Simulation summary

HSE06 run on zincblende boron nitride, defect pair of a boron vacancy and oxygen at the nitrogen position, charge -1, spin 1/2, about Cs symmetry, nucleus: B with 4 N at 1.47 to 1.59 Å, 3.06 Å from the atom with the most spin, mean of 2 alike finished: nuclear quadrupole coupling constant of ¹¹B = -1.30 MHz, EFG asymmetry parameter η = 0.13, local spin population from Voronoi analysis = -0.002 electrons, N_s↑ − N_s↓ in the atom's PAW sphere = -0.001 electrons, N_p↑ − N_p↓ in the atom's PAW sphere = -0.003 electrons